Within HSE06 hybrid DFT, a Ge dangling bond (backed by two Si and one Ge) near the interface of SiO2 on relaxed Si0.25Ge0.75(001) (1.4 Å into the Si0.25Ge0.75 from interface 1) (remark: one site in one model; this method failed its lab check on Si and SiC) is found to have an effective correlation energy U (charge 0) of 0.55 eV. Within HSE06 hybrid DFT, an interstitial O2 molecule in amorphous In-Ga-Zn oxide (In:Ga:Zn = 2:1:3) (at a site beside a void where it rests at charge 0 as a triplet O2 molecule, with O bonded to Zn at 2.29 Å, and O bonded to In at 2.55 Å) (remark: a learned potential made the glass; not checked against measurements, and a related check on crystals missed; one site in one model; includes a lasting rearrangement of the glass) is found to have an effective correlation energy U of 0.02 eV. an intact O2 molecule in the interstitial space of amorphous In–Ga–Zn oxide (In/Ga/Zn = 5/1/3) (at a site beside a void where it rests at charge 0 as a triplet O2 molecule, with O bonded to no metal, and O bonded to no metal) was studied in r2SCAN meta-GGA (remark: a learned potential made the glass; not checked against measurements, and a related check on crystals missed; one site in one model; includes a lasting rearrangement of the glass), where its effective correlation energy U equals 0.30 eV. Within HSE06 hybrid DFT, O at an interstitial site in amorphous In-Ga-Zn oxide (In:Ga:Zn = 5:1:6 at. ratio) (at a site where it rests at charge 0 as a peroxide ion, with O bonded to Ga at 1.88 Å, Zn at 1.98 Å, and O bonded to Zn at 1.98 Å, Zn at 2.01 Å) (remark: a learned potential made the glass; not checked against measurements, and a related check on crystals missed; a single hole may be bound too weakly; one site in one model; includes a lasting rearrangement of the glass) is found to have an effective correlation energy U of -0.93 eV. Within HISS, an N vacancy near the interface of Al0.5Ga0.5N strained in-plane to the GaN(0001) lattice (6.2 Å into the GaN from interface 2, the N face, (000-1), of GaN against Al0.5Ga0.5N, at a site bonded to 4 Ga) (remark: one site in one model; the same calculation in HSE06 missed its lab check) is found to have an effective correlation energy U (charge +2) of -0.06 eV, an effective correlation energy U (charge +1) of 2.78 eV and an effective correlation energy U (charge 0) of 0.05 eV. Within r2SCAN meta-GGA, N on O's site in amorphous In-Ga-Zn oxide (In:Ga:Zn = 3:2:1) (mean over sites) (remark: a learned potential made the glass; not checked against measurements, and a related check on crystals missed; a single hole may be bound too weakly) is found to have an effective correlation energy U of 0.30 eV. N occupying the oxygen site in a-InGaZnO4 (mean over 3 sites with 1 In + 2 Ga + 1 Zn around the replaced O) was studied in HSE06 hybrid DFT (remark: a learned potential made the glass; not checked against measurements, and a related check on crystals missed; a single hole may be bound too weakly), where its effective correlation energy U equals -0.35 eV. Within HSE06 hybrid DFT, an N vacancy near the interface of SiO2 on Si3N4 (3.1 Å into the amorphous Si3N4 from interface 1, at a site bonded to 3 Si) (remark: one site in one model; a nearby site is lower; a lower state of another sort isn't counted; not converged with the cell's size; this method missed its lab check) is found to have an effective correlation energy U (charge -2) of -1.29 eV and an effective correlation energy U (charge -3) of 1.36 eV. an O vacancy near the interface of SiO2 on Si0.5Ge0.5(001) strained to Si (4.5 Å into the amorphous SiO2 from interface 2, at a site bonded to 2 Si) was studied in HSE06 hybrid DFT (remark: one site in one model; not converged with the cell's size; this method missed its lab check), where its effective correlation energy U (charge +1) equals -2.01 eV. Within HISS, an interface-adjacent O vacancy in the Al2O3/4H-SiC(0001) heterostructure (1.8 Å into the amorphous Al2O3 from interface 2, the C face, (000-1), of 4H-SiC against Al2O3, at a site bonded to 3 Al) (remark: one site in one model; not converged with the cell's size; the same calculation in HSE06 missed its lab check) is found to have an effective correlation energy U (charge -1) of 0.59 eV. an intact O2 molecule in the interstitial space of amorphous In–Ga–Zn oxide (In/Ga/Zn = 2/1/1) (at a site beside a void where it rests at charge 0 as a triplet O2 molecule, with O bonded to no metal, and O bonded to no metal) was studied in HSE06 (relaxed in HSE06) (remark: a learned potential made the glass; not checked against measurements, and a related check on crystals missed; one site in one model), where its effective correlation energy U equals 0.46 eV. interstitial O in amorphous In-Ga-Zn oxide (In:Ga:Zn = 2:1:2) (at a site where it rests at charge 0 as a peroxide ion, with O bonded to Ga at 2.05 Å, In at 2.24 Å, and O bonded to Ga at 1.91 Å, In at 2.21 Å) was studied in HSE06 (relaxed in HSE06) (remark: a learned potential made the glass; not checked against measurements, and a related check on crystals missed; one site in one model), where its effective correlation energy U equals -0.46 eV. a self-trapped hole center in the peroxide configuration (q = +2) in amorphous In-Ga-Zn oxide (1:1:2 cation ratio) (on atoms within a few Å of an O site at the top of the valence band, originally bonded to Zn at 1.88 Å, Zn at 1.90 Å, Zn at 1.91 Å) was studied in DD-PBE0 (remark: a learned potential made the glass; not checked against measurements, and a related check on crystals missed; a single hole may be bound too weakly; one site in one model; includes a lasting rearrangement of the glass), where its effective correlation energy U equals -0.16 eV. a self-trapped hole center in the peroxide configuration (q = +2) in amorphous In-Ga-Zn oxide (10:1:1 cation ratio) (on atoms within a few Å of an O site at the top of the valence band, originally bonded to Zn at 1.91 Å, In at 2.09 Å, In at 2.11 Å) was studied in HSE06 (relaxed in HSE06) (remark: a learned potential made the glass; not checked against measurements, and a related check on crystals missed; one site in one model; a lower form of another sort isn't counted), where its effective correlation energy U equals -0.76 eV. Within HSE06 hybrid DFT, an O vacancy near the interface of amorphous HfO2 on amorphous InGa3Zn2O8 (1.4 Å into the amorphous InGa3Zn2O8 from interface 1, at a site bonded to 2 Ga + 1 Hf) (remark: one site in one model; includes a wider rearrangement of the stack; not converged with the cell's size; a lower structure may be missing; this method missed its lab check) is found to have an effective correlation energy U (charge +1) of -2.12 eV. interstitial molecular O2 in amorphous indium zinc oxide (In:Zn = 5:1) (at a site beside a void where it rests at charge 0 as a triplet O2 molecule, with O bonded to no metal, and O bonded to no metal) was studied in HSE06 (relaxed in HSE06) (remark: a learned potential made the glass; not checked against measurements, and a related check on crystals missed; one site in one model; includes a lasting rearrangement of the glass), where its effective correlation energy U equals 0.13 eV. N_O in amorphous In-Ga-Zn-O (In:Ga:Zn = 1:2:1) (at an O site originally bonded to Ga at 1.88 Å, Ga at 1.93 Å, Ga at 1.98 Å) was studied in HISS (remark: a learned potential made the glass; not checked against measurements, and a related check on crystals missed; a single hole may be bound too weakly; one site in one model; includes a lasting rearrangement of the glass), where its effective correlation energy U equals -0.22 eV. Within TASK, oxygen interstitial near the heterointerface of an amorphous SiO2 film on amorphous InGaZnO4 (2.9 Å into the amorphous InGaZnO4 from interface 2, bonded to 2 O + 1 Zn at charge +2, bonded to 1 In + 1 Si + 2 Zn at charge -2) (remark: one site in one model; its depth differs with its charge; the same calculation in HSE06 missed its lab check) is found to have an effective correlation energy U (charge +1) of 0.77 eV and an effective correlation energy U (charge 0) of 0.81 eV. an O vacancy near the interface of HfO2/SiO2 on the (110) surface of Si (1.6 Å into the amorphous SiO2 from interface 2, the first interface of SiO2 with HfO2, at a site bonded to 2 Si) was studied in TASK (remark: one site in one model; not converged with the cell's size; the same calculation in HSE06 missed its lab check), where its effective correlation energy U (charge +1) equals -2.75 eV. interstitial O in non-crystalline In-Zn oxide of metal ratio In:Zn = 1:2 (at a site where it rests at charge 0 as a peroxide ion, with O bonded to Zn at 2.04 Å, Zn at 2.05 Å, Zn at 2.11 Å, and O bonded to Zn at 2.01 Å, Zn at 2.02 Å) was studied in HISS (remark: a learned potential made the glass; not checked against measurements, and a related check on crystals missed; a single hole may be bound too weakly; one site in one model), where its effective correlation energy U equals -0.94 eV. Within HSE06 (relaxed in HSE06), the +2 charge state of the peroxide created when holes self-trap in amorphous In2O3 (mean over sites at the top of the valence band) (remark: a learned potential made the glass; not checked against measurements, and a related check on crystals missed) is found to have an effective correlation energy U of -0.50 eV. interstitial H near the interface of SiO2 on the polar faces of 4H-SiC (0.6 Å into the amorphous SiO2 from interface 1, the Si face, (0001), of 4H-SiC against SiO2, bonded to 1 Si at charge +1, bonded to 1 Si at charge -1) was studied in HSE06 hybrid DFT (remark: one site in one model; this method missed its lab check), where its effective correlation energy U (charge 0) equals 0.87 eV. A Si dangling bond (backed by three Si, a centre of the Pb family) near the interface of nitrided SiO2 on Si(110) (1.0 Å into the Si from interface 2) was studied in HISS (remark: one site in one model; the same calculation in HSE06 failed its lab check), where its effective correlation energy U (charge 0) equals 1.12 eV. Within HISS, interstitial O in non-crystalline In-Zn oxide of metal ratio In:Zn = 1:5 (at a site where it rests at charge 0 as a peroxide ion, with O bonded to Zn at 2.05 Å, In at 2.39 Å, and O bonded to Zn at 2.03 Å, Zn at 2.22 Å) (remark: a learned potential made the glass; not checked against measurements, and a related check on crystals missed; a single hole may be bound too weakly; one site in one model) is found to have an effective correlation energy U of -1.31 eV.